Calculated properties

## SnGe5C2 (space group R3m)
PET-MAD-S 1.6 (machine-learned potential) results
remark: without LO-TO splitting
highest zone-center phonon frequency: 883 cm-1

## Sb4S3SeTe2 (space group R3m)
PET-MAD-S 1.6+D3(BJ) (machine-learned potential) results
remark: without LO-TO splitting
highest zone-center phonon frequency: 264 cm-1